DFT results

At the TM level, the tetragonal Al<sub>3</sub>CuPd<sub>2</sub>(101) surface (space group P4/mmm) (8.6 Å thin film) (remark: doubtful: it includes the strain energy of another functional's geometry) shows a surface energy of 2.14 J/m2. According to HSE03, the (0001) surface of NbNi3 (space group P63/mmc) (4.3 Å film) (remark: doubtful: it includes the strain energy of another functional's geometry) has a surface energy of 2.12 J/m2.